Simulation summary

r²SCAN predicts that germanium impurity at the CSL Σ5 (210)[001] symmetric tilt boundary in fcc rhodium (solute on the Rh site 2.8 Å away from the interface plane, boundary area of 0.81 nm² per solute atom) (remark: this method missed its lab check) has a segregation energy from a substitutional site in bulk Rh (negative if bound) of -0.13 eV.